compound & symmetry & method & remark & formation energy [eV/atom] \\
\hline
Ag4Sn & Ccce & DFT (PBEsol) & - & 0.1 \\
TiTaNbN3 & C2/c, No. 15 & PET-MAD-S 1.6 (machine-learned potential) & - & -1.4 \\
In3Tl2AlSb6 & C222, No. 21 & DFT (r2SCAN) & - & -0.1 \\
Ca4Fe6MoO16 & Fmm2, No. 42 & PBE+U & - & -2.2 \\
NaBiF2I2 & P4mm & DFT (PBE) & - & -1.6 \\
Pt2SSe3 & P3m1, No. 156 & PBE+D3(BJ) & - & -0.4 \\
Ca2ZrTiO6 & P4mm, No. 99 & SCAN & doubtful: it includes the strain energy of another functional's geometry & -3.5 \\
ZrWSn2S8 & C2/m, No. 12 & DFT (r2SCAN) & - & -0.8 \\
ScYN2 & C2/m, No. 12 & TPSS & doubtful: it includes the strain energy of another functional's geometry & -1.9 \\
W2Ta2STe7 & Cm, No. 8 & DFT (PBE) & doubtful: it includes the strain energy of another functional's geometry & -0.2 \\
PtMoSeTe3 & P3m1, No. 156 & DFT (r2SCAN) & doubtful: it includes the strain energy of another functional's geometry & -0.2 \\
Hg2Mg2S3Se & P3m1, No. 156 & DFT (r2SCAN) & doubtful: it includes the strain energy of another functional's geometry & -0.9 \\